amorphous InGaZnO4 surface with OH at an areal density of 6.9 nm⁻², surface Ga atom (bonded to 4 O, and to Cl of the adsorbate; 2.0 Å below the adsorbate-free surface's top heavy atom) beside intact adsorbed AlCl3, surface concentration Γ = 0.86 nm⁻²; HSE06 ΔSCF on r2SCAN+rVV10 geometries (remark: its lab check passed, but had no case like this; one small patch, and a learned potential made the glass; the surface is metastable, as it has a lower form; its calibration, in a metal, may not carry over; a bond of the surface opens); core-level Ga 2p3/2 binding energy (from the vacuum level of the adsorbate-free surface, calibrated to one measured line): 1122.91 eV